At the rev-vdW-DF2 level, the band of the C-C stretch of CH3 bonded to C (mixed with the rock of CH3 bonded to C; skeletal bend at S bonded to C and three Ru; one mode per cell) at the reacting site after the step EtSH → SEt* + H* (EtSH dissociates at a bond to H) on clean Ru(0001) (1.0 nm² supercell) (remark: not checked against measurements; the product may have lower forms) shows an infrared intensity (per cell, field normal to the surface) of 1.0 km/mol.
At the r2SCAN+rVV10 level, the band of the bend of OH bonded to Hf and In (one mode per cell) at the reacting site after the step Hf-O-H* + InMe3 → Hf-O-InMe2* + CH4 (earlier: HfCl4 binds at O-H and loses Cl as HCl, then H2O replaces the grafted group's Cl with OH, releasing HCl (three times)) on α-cristobalite SiO2(101) with a single-silanol density of 4.9 nm⁻² (1.6 nm² supercell) (remark: not checked against measurements; the product may have lower forms) shows an infrared intensity (per cell, field normal to the surface) of 0.5 km/mol.
At the r2SCAN+rVV10 level, the band of the bend of GeH bonded to three Si (2 modes per cell) at the reacting site before the step H* + H* → H2(g) (at the two atoms of one dimer (Si-H and Ge-H)) on otherwise unpassivated Si(001)-2×1 surface (2.4 nm² supercell) (remark: not checked against measurements) shows an infrared intensity (per cell, field normal to the surface) of 0.1 km/mol.
According to r2SCAN+rVV10, the band of the Al-Cl stretch of Cl bonded to Al (one mode per cell) at the reacting site before the step O-AlCl2* + H2O → O-AlCl(OH)* + HCl (earlier: AlCl3 monomer binds at O-H and loses Cl as HCl) on amorphous InGaZnO4 with 6.9 OH/nm² (1.2 nm² supercell) (remark: not checked against measurements; one small patch, and a learned potential made the glass) has an infrared intensity (per cell, field normal to the surface) of 48 km/mol.
At the DFT-PBEsol level, the band of the Si-N stretch of NH2 bonded to Si (mixed with the motion of the slab's own bonds; 5 modes per cell) at the reacting site before the step Mo(CO)6 → Mo(CO)5* + CO on β-Si3N4(0001) with 6.0 NH2 and 6.0 NH per nm² (1.5 nm² cell) (remark: not checked against measurements) shows an infrared intensity (per cell, field normal to the surface) of 81 km/mol.